Q: What does DFT-PBEsol give for Fe3Co2Pd(101) surface [No. 123] (10.4 Å film)?
A: The surface energy per unit area is 2.5 J/m^2.

Q: What does N12-SX give for NaBeP(100) surface [No. 129] (9.4 Å film) (remark: doubtful: it includes the strain energy of another functional's geometry)?
A: The surface energy per unit area is 0.7 J/m^2.